We ran the bands' velocities (r2SCAN, with PBEsol's spin-orbit correction) on Ta₂WRe (space group Cmmm) (spin-orbit: if heavy) and found that its plasma frequency (r2SCAN, with any SOC correction) is 5.86 eV.
When KBa₂SrTi₂Ta₂O₁₂ (space group P4̄m2) is calculated with r2SCAN meta-GGA, the current spin polarisation (positive for majority spin) is 0.00 %, the min. plasma freq. over all directions is 2.50 eV, the plasma frequency maximized over polarization directions is 2.51 eV, the product of bulk resistivity and electron mean free path is 30.5 10⁻¹⁶ Ω m², the resistivity–mean free path product along the most favorable axis is 30.4 10⁻¹⁶ Ω m² and the ρλ along the worst axis is 30.6 10⁻¹⁶ Ω m².